Simulation summary

compound, symmetry, theory, result
BaPbSn, P3m1, r²SCAN, electric field gradient Vzz at Sn -7.66 ×10²¹ V/m²; Sn quadrupolar asymmetry parameter ηQ 0.00
Ca2RhGe2, P4/mbm, r²SCAN, electric field gradient Vzz at Ge 5.43 ×10²¹ V/m²; Ge quadrupolar asymmetry parameter ηQ 0.23; Ge NQCC (absolute value) 25.7 MHz; highest zero-field quadrupole resonance frequency of the Ge nuclei 4.27 MHz
C10H10N4O2, C2/c, r2SCAN+rVV10, electric field gradient Vzz at O -16.5 ×10²¹ V/m²; O quadrupolar asymmetry parameter ηQ 0.15; O NQCC (absolute value) 10.2 MHz; highest zero-field quadrupole resonance frequency of the O nuclei 3.05 MHz
LaPt2Ga5, Immm, r²SCAN, electric field gradient Vzz at La 14.0 ×10²¹ V/m²; La quadrupolar asymmetry parameter ηQ 0.07; La NQCC (absolute value) 69.6 MHz; highest zero-field quadrupole resonance frequency of the La nuclei 14.9 MHz